Computed values

Formula	System	Functional	Remark	Thermodynamic threshold energy at 0 K [eV]
the gas-phase dissociative ionization e⁻ + CoCl2(py) → CoCl2⁺ + pyridine + 2 e⁻	py: pyridine	r²SCAN-D4//ωB97X-D3(BJ)	not checked against measurements	11.29
gas-phase ion-pair formation e⁻ + InMe3(PMe3) → InMe2(PMe3)⁺ + CH3⁻ + e⁻	-	ωB97M-V//ωB97X-D3(BJ)	not checked against measurements	7.55